Calculations on hexagonal PaS2 (P-62m) with DFT-r2SCAN yield a magnetic moment per atom of 0.0 μ_B/atom.
With r2SCAN+rVV10, we obtain for monoclinic MgSnN (C2/m) an average Mg Bader charge of 1.68 e, an average Sn Bader charge of 0.41 e and an average N Bader charge of -2.10 e.
With r2SCAN+U, we obtain for rhombohedral Y2NiCoO6 (R-3) an effective density of states in the valence band at 300 K of 5.3e+19 cm⁻³, a splitting between the top valence band and the next same-spin band of 0.16 eV and a splitting between the highest spin-up and highest spin-down valence states of 0.74 eV.
With DFT-r2SCAN, we obtain for tetragonal CaRhN (P4/mmm) a Rh 4d orbital occupancy per atom of 8.0, an occupied Rh 4d band center relative to the Fermi level of -2.51 eV, a N 2p orbital occupancy per atom of 4.3 and an occupied N 2p band center relative to the Fermi level of -4.36 eV.